{"formula": "InGaZnO₄ quenched into the amorphous state at 270 K ps⁻¹", "case": "Zn atom (neighbours O at 1.92, 1.97 and 2.02 Å; nearest metal Zn at 2.79 Å; 2.13 Å from the defect) at an O vacancy (charge +1; the missing O was bonded to 1 In, 1 Ga and 2 Zn; nearest metals Ga at 1.8 Å, Zn at 2.1 Å, In at 2.3 Å, Zn at 2.7 Å and Ga at 3.5 Å)", "xc": "HSE06 on r2SCAN geometries", "remark": "a learned potential made the glass; it may ionize in a larger cell; this form is never the stable one in HSE06", "s contribution to the local spin moment in the PAW sphere [electrons]": 0.032, "p-projected spin density integrated over the atomic PAW sphere [electrons]": 0.033, "d contribution to the atomic spin moment inside the PAW sphere [electrons]": 0.005}